crystal; theory; remark; result
gas-phase reaction SiMe4 + HF → SiMe3F + CH4; CCSD(T)//PBE0-D3(BJ); "not checked against measurements; the barrier from the reactants' complex may be much higher"; activation enthalpy at 298 K (one step, from separated reactants) 155.3 kJ/mol
gas-phase dissociation Ta(tBu)Cl4⁺ → Ta(tBu)Cl3⁺ (rearranged) + Cl; ωB97M-V//ωB97X-D3(BJ); not checked against measurements; dissociation energy at 0 K 1.99 eV